ClCs3O14Te2V4 (Pnnm, no. 58) by r²SCAN+U -> effective electron mass in the c direction 3.4 m₀, a-axis electron effective mass 34 m₀
S8ScTa4 (P6_3/mmc, no. 194) by r2SCAN -> R(450 nm) 33 %, R(550 nm) 31 %, R(633 nm) 37 %, R(650 nm) 36 %
CoSiY2 (Amm2, no. 38) by r2SCAN -> heat of formation -0.50 eV/atom
Al3La2Pd4Si (P-4m2, no. 115) by r2SCAN -> hyperbolic bandwidth 0.00 eV, interband ε2 averaged over 800–2500 nm 41